Calculated properties

| Compound | Case | Theory | Remark | Result |
|---|---|---|---|---|
| freestanding (010)-oriented ZrO₂ thin film 6 cation layers thick, cut from the ferroelectric orthorhombic Pca2_1 phase | polar c direction, relaxed lateral lattice parameters, as-cut area basis, both faces bare | r2SCAN+rVV10 | not checked against measurements | avg. bond length of surface O (CN = 2) 1.98 Å; mean Bader charge of 2-coordinate oxygen at the surface -1.22 e; avg. bond length of surface O (CN = 4) 2.24 Å; mean Bader charge of 4-coordinate oxygen at the surface -1.38 e |
| slab model of the monoclinic HfO₂ (011) surface (P21/c, free-standing, 8 cation layers) | clean surface | r2SCAN+rVV10 | not checked against measurements | avg. bond length of surface O (CN = 2) 1.97 Å; mean Bader charge of 2-coordinate oxygen at the surface -1.22 e; avg. bond length of surface O (CN = 3) 2.11 Å; mean Bader charge of 3-coordinate oxygen at the surface -1.32 e |